First-principles data

the reaction HBr* → Br* + H* on Mo(110) precovered with 3.6 Br per nm², 1.12 nm² cell by harmonic transition-state theory on optB88-vdW//rev-vdW-DF2 (remark: the same calculation in rev-vdW-DF2 missed its lab check on clean surfaces' barriers; any barrier to entering the layer is left out; the saddle is mainly another motion than the bond's breaking) -> log10 of the reactive sticking coefficient at 300 °C, neglecting site blocking by the layer 0.0